At the rev-vdW-DF2 level, MnRu2Sb (space group R-3m) shows a net magnetic moment μ of 0.00 μB per atom.